[r2SCAN] MnCo₅Al₄ in R3̄m (remark: the magnetic order is undecided): net magnetic moment μ = 0.00 μB per atom
[PBEsol] BaRh₂Sn₂ in I4/mmm: E_form = -0.60 eV per atom
[r2SCAN] CaAu₆Ge₂ in P4/mmm: E_form = -0.26 eV per atom
[r2SCAN] FeB-type YCu in Pnma: shear modulus of elasticity = 25 GPa, Young's modulus E = 68 GPa
[RPBE] BaCuGa₂ in Cmcm, (010) surface (remark: relaxed again to a volume 9% larger than its try's): RPBE adsorption energy of C = 3.48 eV
[r2SCAN] TaGa in P4/mmm: E_form = -0.15 eV per atom
[r2SCAN] YAu3 in Pmmn (remark: 29% if the elements aren't told apart): dominant facet family's share of the equilibrium crystal shape (ECS) area = 20 %
[r2SCAN] MnPt₄Zn₃ in I4/mmm: shear modulus of elasticity = 72 GPa, Young's modulus E = 191 GPa